Simulation summary

Task: estimate the r²SCAN+rVV10 result for tetragonal Na4MoFe2As4 (I-42m, No. 121).
Answer: volume 21 Å³ per atom

Task: estimate the r²SCAN+U+rVV10 result for orthorhombic RbMnCl4 (Amm2, No. 38).
Answer: volume 28 Å³ per atom